Computed values

- CuAlCr4S8 (I-4m2, no. 119), cadmium atom occupying a chromium lattice site, 1 in 8: DFT-LDA calculated ε(lowest unoccupied) − ε(highest occupied) 0.000 eV
- wurtzite CdTe: vdW-DF2 calculated ε(lowest unoccupied) − ε(highest occupied) 0.068 eV
- TiSnS3Se (P3m1), Te substituting for Se, 1 in 4: PBE+D3(BJ) calculated ε(lowest unoccupied) − ε(highest occupied) 0.000 eV
- SnBiSbSe4 (R3m), neutral Sn vacancy, 28-atom cell: revTPSS calculated ε(lowest unoccupied) − ε(highest occupied) 0.000 eV